We ran Boltzmann equation in r2SCAN on NaBaBr3 [Cmcm] and found that its share of the lattice thermal conductivity that is tunnelling between modes at 300 K by the Boltzmann equation in r2SCAN is 22.00 %, its ratio of the best direction's lattice thermal conductivity to the worst's at 300 K by the Boltzmann equation in r2SCAN is 1.71, its lattice thermal conductivity in its worst direction at 300 K by the Boltzmann equation in r2SCAN is 0.45 W/(m K), its mean width of the phonons, as a share of their frequency, at 300 K by the Boltzmann equation in r2SCAN is 7.00 % and its mean lattice thermal conductivity in r2SCAN at 300 K is 0.66 W/(m K).